First-principles data

Within r2SCAN+D4, Bi₄GeTe₇ (#164) is found to have a magnetic moment of 0.00 μB per atom. KBeP (#194) was studied in r2SCAN+rVV10, where its magnetic moment equals 0.00 μB per atom. YCr₂NbS₆ (#148) was studied in r2SCAN+rVV10, where its magnetic moment equals 0.80 μB per atom. Mg₂NbN₃ (#2) was studied in r²SCAN, where its magnetic moment equals 0.00 μB per atom. SrBeGeO₄ (#9) was studied in HSE, where its magnetic moment equals 0.00 μB per atom. ZnS₂O₇ (#5) was studied in r²SCAN, where its magnetic moment equals 0.00 μB per atom. Within r2SCAN+U+rVV10, Rb₃NaMnCl₆ (#166) (remark: the magnetic order is undecided) is found to have a magnetic moment of 0.00 μB per atom. Within GGA-PBE, Li₂Cu₂HfS₄ (#121) is found to have a magnetic moment of 0.00 μB per atom. Within r²SCAN, Lu₃Co₄B₁₄ (#65) is found to have a magnetic moment of 0.00 μB per atom. Within GGA-PBE, K₃BP₂ (#71) is found to have a magnetic moment of 0.00 μB per atom. Ca₂Mn₂(CN₂)N₂ (#166) was studied in r2SCAN+rVV10, where its magnetic moment equals 0.00 μB per atom. NaAg₂EuTe₄ (#107) was studied in r2SCAN+rVV10 (remark: the magnetic order is undecided), where its magnetic moment equals 0.86 μB per atom. Na₃CuF₄ (#160) was studied in r2SCAN+rVV10, where its magnetic moment equals 0.00 μB per atom. Within r2SCAN+rVV10, Ta₅C₂PS₂ (#156) is found to have a magnetic moment of 0.00 μB per atom. Ag2CO3 (C2/c) was studied in optB86b-vdW, where its magnetic moment equals 0.00 μB per atom. Dy(OH)₃ (#176) was studied in r²SCAN (remark: 4f moments left out), where its magnetic moment equals 0.00 μB per atom. Within r2SCAN+D4, AcTeI (#14) is found to have a magnetic moment of 0.00 μB per atom. CaUO4 (R-3m) was studied in r2SCAN+U, where its magnetic moment equals 0.00 μB per atom. Ca₂Pd₄InGe (#31) was studied in r²SCAN, where its magnetic moment equals 0.00 μB per atom. (CNCl)₂(C₂Cl₄) (#2) was studied in r2SCAN+rVV10, where its magnetic moment equals 0.00 μB per atom. Within r²SCAN, NaCl₃ (#19) is found to have a magnetic moment of 0.00 μB per atom. CuMnSeI (#129) was studied in GGA-PBE, where its magnetic moment equals 0.00 μB per atom. Rb2NaCuCl6 (Fm-3m) was studied in HSE, where its magnetic moment equals 0.00 μB per atom. NiAlF₆ (#2) was studied in r2SCAN+U, where its magnetic moment equals 0.12 μB per atom.